Calculated properties

When Rh on the C site in 4H-SiC (polytype 4H, site C(k), defect charge -1, Rh off-site after relaxation, defect density 1e20 cm^-3, scattering by free carriers excluded) is calculated with HSE06 (partly with r2SCAN force constants) + T-matrix and Boltzmann transport (remark: the same calculation in r2SCAN missed its lab check on dopants that give free carriers; the defect's scattering is probably a little low; from a small supercell, whose images affect the defect strongly), the average inverse relaxation time for phonon-defect scattering at 2 THz is 1.4 ns⁻¹, the average inverse relaxation time for phonon-defect scattering at 3 THz is 14 ns⁻¹, the average inverse relaxation time for phonon-defect scattering at 4 THz is 220 ns⁻¹, the average inverse relaxation time for phonon-defect scattering at 6 THz is 150 ns⁻¹, the average inverse relaxation time for phonon-defect scattering at 8 THz is 120 ns⁻¹ and the average inverse relaxation time for phonon-defect scattering at 12 THz is 140 ns⁻¹.